{"compound": "HfTiP", "space_group": "Pnma", "method": "r2SCAN", "atomisation energy per atom including spin-orbit effects [eV/atom]": 5.90}